Calculated properties

Compound, Method, Remark, W_sep (work of separation) [J/m2]
Σ9 (111)/(-1-15)[1-10] asymmetric tilt grain boundary in diamond-cubic Si, GGA-PBEsol, not checked against measurements, 2.56